Calculated properties

| Formula | Space group | System | Theory | Remark | Result |
|---|---|---|---|---|---|
| cubic Si | Fd-3m | Ta_i at the 30° Shockley partial, Burgers vector 1/6⟨112⟩, line along ⟨110⟩, glide plane (111), core structure: glide set, with its core atoms paired along the line, one defect per 15.4 Å of line | r²SCAN | this method missed its lab check | defect–dislocation interaction energy at E_F = E_g/2 above the VBM, attraction counted as positive, charge +1 at the core and 0 in bulk 0.22 eV; binding energy to the dislocation in charge state +1 (positive = attractive) 0.34 eV; binding energy to the dislocation in charge state 0 (positive = attractive) 0.24 eV; binding energy to the dislocation in charge state -1 (positive = attractive) 0.16 eV |
| hexagonal SiC | P6₃mc | substitutional V on the Si site at the C core of the basal 90° Shockley partial dislocation, 4H polytype, Burgers vector 1/3⟨1-100⟩, line along ⟨11-20⟩, glide plane (0001), core structure: glide set, with the double-period reconstruction, one defect per 12.3 Å of line | r²SCAN | this method missed its lab check in Si | defect–dislocation interaction energy, attraction counted as positive, Fermi energy 0.48 eV above the valence band edge 0.58 eV; defect–dislocation interaction energy, attraction counted as positive, Fermi energy 2.4 eV above the valence band edge 1.04 eV |